Calculated properties

A W atom (bonded to 1 O at 1.95 Å, 1 N at 2.08 Å and 6 W at 2.72 to 3.32 Å; bonded to the added N; in the electrode's outer plane that the polarization points away from) at N on O's site (1.3 Å outside the electrode's outer plane that the polarization points away from) in a stack of orthorhombic Hf0.5Zr0.5O2 between W(001) electrodes with 6.0 more O per nm² was studied in PBEsol ΔSCF on r2SCAN geometries (remark: atoms' shifts narrowly missed their lab check; one small model of the interface; the stack has a lower, rebuilt form), where its defect-induced shift in the W 4f binding energy of the same atom equals -0.10 eV, its initial-state component of the W 4f CLS vs. the same atom in the defect-free cell equals -0.11 eV and its W 4f chemical shift due to final-state effects, relative to the same atom in the defect-free system equals 0.01 eV.